{"compound": "*CH3C(CH2)O → *CH2C(CH2)O + *H over Ru(10-15)", "method": "optB88-vdW//rev-vdW-DF2", "remark": "not checked against measurements", "reaction energy (each species adsorbed separately) [eV]": -0.26}
{"compound": "*SiOH → *OH + *Si over Mo(321)", "method": "optB88-vdW//rev-vdW-DF2", "remark": "not checked against measurements", "reaction energy (each species adsorbed separately) [eV]": -0.99}